Simulation summary

Task: estimate the r²SCAN+rVV10 result for a surface Ta atom (bonded to 5 N, and to C of the adsorbate; 0.5 Å below the adsorbate-free surface's top heavy atom) beside reacted CF4 (split into CF2 (on Ta) and 2 × F (on Ta)) on clean, distorted cubic TaN(100) surface (adsorbed at an areal density of 0.65/nm²) (remark: the thin slab distorts; the surface is metastable, as it has a lower form; other products may be lower).
Answer: distance from Ta to its nearest bonded N neighbour 2.20 Å, longest Ta–N bond 2.37 Å and d(Ta–C_ads) 2.09 Å